Computed values

Compound  Space group  Theory  Result
Y2ScTe2  P4/mbm  r2SCAN+rVV10  intraband plasma frequency 1.51 eV; rms Fermi velocity ⟨v_F²⟩^(1/2) 2.04 ×10⁵ m/s; ρλ 47.9 ×10⁻¹⁶ Ω m²; smallest principal plasma frequency 1.40 eV; ω_p,max 1.57 eV; best-axis ρλ 43.7 ×10⁻¹⁶ Ω m²
Ca3Pd2In3Ge  P-62m, No. 189  r²SCAN  intraband plasma frequency 3.59 eV; rms Fermi velocity ⟨v_F²⟩^(1/2) 6.04 ×10⁵ m/s; ρλ 24.8 ×10⁻¹⁶ Ω m²; smallest principal plasma frequency 3.53 eV; ω_p,max 3.71 eV; best-axis ρλ 23.7 ×10⁻¹⁶ Ω m²
Ti4MoCu  P4/mmm, No. 123  r²SCAN  intraband plasma frequency 4.29 eV; rms Fermi velocity ⟨v_F²⟩^(1/2) 2.95 ×10⁵ m/s; ρλ 8.34 ×10⁻¹⁶ Ω m²; smallest principal plasma frequency 2.94 eV; ω_p,max 4.82 eV; best-axis ρλ 6.60 ×10⁻¹⁶ Ω m²
Ca4PtSn3  Pmm2, No. 25  r²SCAN  intraband plasma frequency 3.07 eV; rms Fermi velocity ⟨v_F²⟩^(1/2) 4.30 ×10⁵ m/s; ρλ 25.2 ×10⁻¹⁶ Ω m²; smallest principal plasma frequency 1.49 eV; ω_p,max 4.14 eV; best-axis ρλ 15.2 ×10⁻¹⁶ Ω m²
Cr2Ni5Ir2  P-1, No. 2  r²SCAN  intraband plasma frequency 2.64 eV; rms Fermi velocity ⟨v_F²⟩^(1/2) 1.82 ×10⁵ m/s; ρλ 14.1 ×10⁻¹⁶ Ω m²; smallest principal plasma frequency 2.38 eV; ω_p,max 2.87 eV; best-axis ρλ 12.5 ×10⁻¹⁶ Ω m²
Sc2HfZrAs4  P2/m, No. 10  r²SCAN  intraband plasma frequency 4.83 eV; rms Fermi velocity ⟨v_F²⟩^(1/2) 6.59 ×10⁵ m/s; ρλ 14.7 ×10⁻¹⁶ Ω m²; smallest principal plasma frequency 4.55 eV; ω_p,max 5.01 eV; best-axis ρλ 13.8 ×10⁻¹⁶ Ω m²
Fe4Pd5Pt  P4/mmm, No. 123  r²SCAN  intraband plasma frequency 6.24 eV; rms Fermi velocity ⟨v_F²⟩^(1/2) 5.62 ×10⁵ m/s; ρλ 8.41 ×10⁻¹⁶ Ω m²; smallest principal plasma frequency 4.94 eV; ω_p,max 6.79 eV; best-axis ρλ 6.72 ×10⁻¹⁶ Ω m²
Sr2YIrO6  P21/c, No. 14  r²SCAN  intraband plasma frequency 1.58 eV; rms Fermi velocity ⟨v_F²⟩^(1/2) 1.96 ×10⁵ m/s; ρλ 42.8 ×10⁻¹⁶ Ω m²; smallest principal plasma frequency 1.42 eV; ω_p,max 1.71 eV; best-axis ρλ 37.1 ×10⁻¹⁶ Ω m²
pyrochlore Cu2Hg2SF6  -  r²SCAN  intraband plasma frequency 1.16 eV; rms Fermi velocity ⟨v_F²⟩^(1/2) 1.61 ×10⁵ m/s; ρλ 61.0 ×10⁻¹⁶ Ω m²; degree of transport spin polarisation -100 %
Sc2RuAu  P4/mmm, No. 123  r²SCAN  intraband plasma frequency 5.51 eV; rms Fermi velocity ⟨v_F²⟩^(1/2) 6.33 ×10⁵ m/s; ρλ 10.9 ×10⁻¹⁶ Ω m²; smallest principal plasma frequency 5.13 eV; ω_p,max 5.69 eV; best-axis ρλ 9.96 ×10⁻¹⁶ Ω m²
BaSrZn2Si2  P-3m1, No. 164  r²SCAN  intraband plasma frequency 2.01 eV; rms Fermi velocity ⟨v_F²⟩^(1/2) 4.31 ×10⁵ m/s; ρλ 57.8 ×10⁻¹⁶ Ω m²; smallest principal plasma frequency 1.02 eV; ω_p,max 2.35 eV; best-axis ρλ 44.1 ×10⁻¹⁶ Ω m²
La2TiAu3Ge4  P-4m2, No. 115  r²SCAN  intraband plasma frequency 2.10 eV; rms Fermi velocity ⟨v_F²⟩^(1/2) 2.96 ×10⁵ m/s; ρλ 39.8 ×10⁻¹⁶ Ω m²; smallest principal plasma frequency 0.97 eV; ω_p,max 2.49 eV; best-axis ρλ 29.5 ×10⁻¹⁶ Ω m²
Rb2Pu3Se6  C2/m  r2SCAN+rVV10  intraband plasma frequency 0.37 eV; rms Fermi velocity ⟨v_F²⟩^(1/2) 0.63 ×10⁵ m/s; ρλ 312 ×10⁻¹⁶ Ω m²; smallest principal plasma frequency 0.03 eV; ω_p,max 0.54 eV; best-axis ρλ 160 ×10⁻¹⁶ Ω m²
Pd2InGa  P21  r²SCAN  intraband plasma frequency 4.85 eV; rms Fermi velocity ⟨v_F²⟩^(1/2) 7.18 ×10⁵ m/s; ρλ 15.6 ×10⁻¹⁶ Ω m²; smallest principal plasma frequency 4.71 eV; ω_p,max 5.02 eV; best-axis ρλ 14.6 ×10⁻¹⁶ Ω m²
Pa2NHSe2  Ibam, No. 72  r²SCAN  intraband plasma frequency 1.03 eV; rms Fermi velocity ⟨v_F²⟩^(1/2) 1.71 ×10⁵ m/s; ρλ 85.3 ×10⁻¹⁶ Ω m²; smallest principal plasma frequency 0.22 eV; ω_p,max 1.31 eV; best-axis ρλ 50.3 ×10⁻¹⁶ Ω m²
Y2PtAl  P21/m, No. 11  r²SCAN  intraband plasma frequency 2.97 eV; rms Fermi velocity ⟨v_F²⟩^(1/2) 3.47 ×10⁵ m/s; ρλ 20.6 ×10⁻¹⁶ Ω m²; smallest principal plasma frequency 2.20 eV; ω_p,max 3.40 eV; best-axis ρλ 15.8 ×10⁻¹⁶ Ω m²
Sc5CoIn2  Pbam, No. 55  r²SCAN  intraband plasma frequency 1.47 eV; rms Fermi velocity ⟨v_F²⟩^(1/2) 1.68 ×10⁵ m/s; ρλ 42.1 ×10⁻¹⁶ Ω m²; smallest principal plasma frequency 1.43 eV; ω_p,max 1.54 eV; best-axis ρλ 39.9 ×10⁻¹⁶ Ω m²
Ca2LaAl9  R-3m, No. 166  r²SCAN  intraband plasma frequency 3.87 eV; rms Fermi velocity ⟨v_F²⟩^(1/2) 5.01 ×10⁵ m/s; ρλ 18.2 ×10⁻¹⁶ Ω m²; smallest principal plasma frequency 3.58 eV; ω_p,max 4.01 eV; best-axis ρλ 17.2 ×10⁻¹⁶ Ω m²
La3Ni3Si7  Amm2  r²SCAN  intraband plasma frequency 2.90 eV; rms Fermi velocity ⟨v_F²⟩^(1/2) 4.41 ×10⁵ m/s; ρλ 27.7 ×10⁻¹⁶ Ω m²; smallest principal plasma frequency 1.57 eV; ω_p,max 3.45 eV; best-axis ρλ 20.2 ×10⁻¹⁶ Ω m²
CrPdAu6  P4/mmm  r²SCAN  intraband plasma frequency 5.17 eV; rms Fermi velocity ⟨v_F²⟩^(1/2) 7.53 ×10⁵ m/s; ρλ 15.1 ×10⁻¹⁶ Ω m²; smallest principal plasma frequency 4.24 eV; ω_p,max 5.58 eV; best-axis ρλ 13.5 ×10⁻¹⁶ Ω m²
ordered ScMg0.2Zn0.8  P4/mmm, No. 123  r²SCAN  intraband plasma frequency 3.42 eV; rms Fermi velocity ⟨v_F²⟩^(1/2) 3.21 ×10⁵ m/s; ρλ 15.1 ×10⁻¹⁶ Ω m²; smallest principal plasma frequency 3.16 eV; ω_p,max 3.55 eV; best-axis ρλ 13.8 ×10⁻¹⁶ Ω m²
Zr3FeAl3Sn2  P-62m, No. 189  r²SCAN  intraband plasma frequency 2.24 eV; rms Fermi velocity ⟨v_F²⟩^(1/2) 2.91 ×10⁵ m/s; ρλ 31.6 ×10⁻¹⁶ Ω m²; smallest principal plasma frequency 1.19 eV; ω_p,max 2.62 eV; best-axis ρλ 23.7 ×10⁻¹⁶ Ω m²
CaPd7Au4  P-1, No. 2  r²SCAN  intraband plasma frequency 4.05 eV; rms Fermi velocity ⟨v_F²⟩^(1/2) 5.65 ×10⁵ m/s; ρλ 18.9 ×10⁻¹⁶ Ω m²; smallest principal plasma frequency 3.46 eV; ω_p,max 4.63 eV; best-axis ρλ 15.2 ×10⁻¹⁶ Ω m²
La2AuAl3  Fmmm  r²SCAN  intraband plasma frequency 2.82 eV; rms Fermi velocity ⟨v_F²⟩^(1/2) 3.28 ×10⁵ m/s; ρλ 21.6 ×10⁻¹⁶ Ω m²; smallest principal plasma frequency 2.28 eV; ω_p,max 3.39 eV; best-axis ρλ 14.5 ×10⁻¹⁶ Ω m²
Y3Rh7Si4  C2/m, No. 12  r²SCAN  intraband plasma frequency 2.39 eV; rms Fermi velocity ⟨v_F²⟩^(1/2) 3.11 ×10⁵ m/s; ρλ 30.1 ×10⁻¹⁶ Ω m²; smallest principal plasma frequency 1.77 eV; ω_p,max 3.04 eV; best-axis ρλ 20.4 ×10⁻¹⁶ Ω m²
CuAuZn3  Cmcm, No. 63  r²SCAN  intraband plasma frequency 8.18 eV; rms Fermi velocity ⟨v_F²⟩^(1/2) 12.4 ×10⁵ m/s; ρλ 9.42 ×10⁻¹⁶ Ω m²; smallest principal plasma frequency 8.05 eV; ω_p,max 8.35 eV; best-axis ρλ 9.07 ×10⁻¹⁶ Ω m²
CaPdAs2  Cmcm, No. 63  r²SCAN  intraband plasma frequency 4.92 eV; rms Fermi velocity ⟨v_F²⟩^(1/2) 7.72 ×10⁵ m/s; ρλ 16.8 ×10⁻¹⁶ Ω m²; smallest principal plasma frequency 2.79 eV; ω_p,max 6.58 eV; best-axis ρλ 10.8 ×10⁻¹⁶ Ω m²
NiGa  C2/m, No. 12  r²SCAN  intraband plasma frequency 4.83 eV; rms Fermi velocity ⟨v_F²⟩^(1/2) 5.13 ×10⁵ m/s; ρλ 12.0 ×10⁻¹⁶ Ω m²; smallest principal plasma frequency 3.27 eV; ω_p,max 6.15 eV; best-axis ρλ 7.99 ×10⁻¹⁶ Ω m²
InSbTe2  P21/m  r2SCAN+rVV10  intraband plasma frequency 2.98 eV; rms Fermi velocity ⟨v_F²⟩^(1/2) 8.13 ×10⁵ m/s; ρλ 51.0 ×10⁻¹⁶ Ω m²; smallest principal plasma frequency 0.85 eV; ω_p,max 3.61 eV; best-axis ρλ 34.0 ×10⁻¹⁶ Ω m²
ZrBeHg  Cmcm  r²SCAN  intraband plasma frequency 3.34 eV; rms Fermi velocity ⟨v_F²⟩^(1/2) 4.40 ×10⁵ m/s; ρλ 20.5 ×10⁻¹⁶ Ω m²; smallest principal plasma frequency 2.08 eV; ω_p,max 4.08 eV; best-axis ρλ 14.4 ×10⁻¹⁶ Ω m²
Y3Mg3PtCuZn  P-6, No. 174  r²SCAN  intraband plasma frequency 3.74 eV; rms Fermi velocity ⟨v_F²⟩^(1/2) 3.88 ×10⁵ m/s; ρλ 15.6 ×10⁻¹⁶ Ω m²; smallest principal plasma frequency 3.26 eV; ω_p,max 4.54 eV; best-axis ρλ 9.69 ×10⁻¹⁶ Ω m²
Hf2TiNi2Pd2As4  Pm  r²SCAN  intraband plasma frequency 0.81 eV; rms Fermi velocity ⟨v_F²⟩^(1/2) 2.11 ×10⁵ m/s; ρλ 168 ×10⁻¹⁶ Ω m²; smallest principal plasma frequency 0.55 eV; ω_p,max 1.04 eV; best-axis ρλ 99.4 ×10⁻¹⁶ Ω m²